## monoclinic Na3UNp2N6 in C2/m
r2SCAN meta-GGA results
electrons per atom (filled shells, U 6d): 1.9
band centre from the valence band top (filled shells, U 6d): -3.83 eV
electrons per atom (filled shells, U 5f): 2.6
band centre from the valence band top (filled shells, U 5f): -2.41 eV
electrons per atom (filled shells, Np 6d): 1.7
band centre from the valence band top (filled shells, Np 6d): -3.55 eV

## Ba2PtCu3Sb4 in P-4m2
r2SCAN meta-GGA results
electrons per atom (filled shells, Sb 5s): 1.8
band centre from the Fermi level (filled shells, Sb 5s): -9.57 eV
electrons per atom (filled shells, Sb 5p): 4.0
band centre from the Fermi level (filled shells, Sb 5p): -3.17 eV

## orthorhombic Pd2Bi in Cmc21
r2SCAN meta-GGA results
nearest neighbours (Pd–Bi): 2.72 Å

## triclinic NaCu(IO3)3 in P-1
r2SCAN meta-GGA results
shear modulus: 15.7 GPa
Young's modulus: 40.2 GPa
Poisson ratio: 0.28
density: 4.87 g/cm³
hydrostatic bulk modulus: 27.1 GPa
universal anisotropy index: 1.5

## monoclinic Cs2NaCoF6 in C2/m
r2SCAN+U results
elastic constant (C11): 66.2 GPa
elastic constant (C12): 26.1 GPa
elastic constant (C13): 25.1 GPa
elastic constant (C22): 65.1 GPa
elastic constant (C23): 24.8 GPa
elastic constant (C33): 69.6 GPa

## C13H12O5 in P21
r2SCAN+rVV10 results
distance to the next valence band: 0.00 eV

## AgMgVO4 in I-4
r2SCAN meta-GGA results
energy above hull: 62 meV/atom
cohesive energy: 5.12 eV/atom
density: 3.80 g/cm³

## cubic TiCr2Mn in F-43m
r2SCAN meta-GGA results
net moment: 0.21 μB per atom